Calculated properties

With LDA, we obtain for ordered WReS<sub>3.5</sub>Te<sub>0.5</sub> (Pm) an average volume per atom of 18 Å^3/atom. Calculations on HfIr<sub>5</sub>Al<sub>4</sub> (P4/mmm) (uniaxial strain ∥ [001]: +0.75%) with PET-OMat-S (machine-learned potential) yield an average volume per atom of 14 Å^3/atom. With SevenNet-l3i5 (machine-learned potential), we obtain for BiFe2AlO6 (P4/mmm) an average volume per atom of 12 Å^3/atom. Calculations on Ti<sub>3</sub>CoPd<sub>2</sub>Ge<sub>3</sub> (Amm2) (+0.5% equibiaxial strain in (001)) with PET-OMat-S (machine-learned potential) yield an average volume per atom of 15 Å^3/atom. Calculations on RbSnBi (P6<sub>3</sub>mc) with LDA yield an average volume per atom of 38 Å^3/atom. With MACE-MPA-0 (machine-learned potential), we obtain for Ta<sub>5</sub>Al (Cmmm) (uniaxial strain ∥ [010]: +1.5%) an average volume per atom of 18 Å^3/atom. Calculations on Hg<sub>3</sub>Mn<sub>4</sub>S<sub>3</sub>Te<sub>4</sub> (R3m) with GGA-PBEsol yield an average volume per atom of 28 Å^3/atom. Calculations on ordered Mg<sub>0.4</sub>Zn<sub>0.6</sub>O (Imm2) (-4.5% equibiaxial strain in (001)) with MACE-MPA-0 (machine-learned potential) yield an average volume per atom of 12 Å^3/atom.